Q: What does optB88-vdW//r²SCAN+rVV10 give for the reaction Hacac → C5H7O2* + H* (Hacac = acetylacetone (enol)) on AlN(0001), with NH2 on three in four of the top Al atoms and NH3 on the rest (1.00 nm² cell) (remark: not checked against measurements; the polar slab has an unscreened field)?
A: The ΔE_rxn (separated reactants → adsorbed products) is -0.66 eV.

Q: What does transition-state theory on ωB97M-V//r²SCAN+rVV10 give for the reaction hexyne → C6H10(CH3)* (in which the surface's Si-C bond parts, with what it took from the surface in brackets; hexyne = 3-hexyne) on methylated amorphous SiO₂ with 2.8 Si-CH₃/nm² and 1.4 OH/nm² (model of SiOCH) (1.45 nm² surface unit cell, gas-phase pressure of 10 Pa) (remark: r2SCAN+rVV10 missed its lab check on sticking probabilities; one patch of a glass that a learned potential made; the slab may have a lower form; with estimated vibrations)?
A: The common logarithm of the net per-site reaction rate in s⁻¹ at 150 °C, competition from other reactions ignored is -36.2, the common logarithm of the net per-site reaction rate in s⁻¹ at 250 °C, competition from other reactions ignored is -29.5, the common logarithm of the net per-site reaction rate in s⁻¹ at 350 °C, competition from other reactions ignored is -24.9 and the common logarithm of the net per-site reaction rate in s⁻¹ at 450 °C, competition from other reactions ignored is -21.5.

Q: What does ωB97M-V//PBE0-D3(BJ) give for the gas-phase reaction Ir(acac)(cod) → Ir(acac) + cod (acac: acetylacetonate, cod: 1,5-cyclooctadiene) (remark: not checked against measurements)?
A: The ΔH_rxn at 298 K is 478.2 kJ/mol.

Q: What does r²SCAN on r²SCAN+rVV10 geometries give for a surface Ru atom (bonded to 9 Ru, and to Hf of the adsorbate; 1.2 Å below the adsorbate-free surface's top heavy atom) beside the adsorbed product of the step HfCl4 → HfCl3* + Cl* on Ru(0001), with a quarter layer of O in hcp hollows (2×2) (coverage 0.99 per nm²) (remark: the product may have lower forms)?
A: The Bader charge on Ru in the ground state is -0.27 e and the Ru Bader charge (core-hole state, incl. hole charge) is -0.54 e.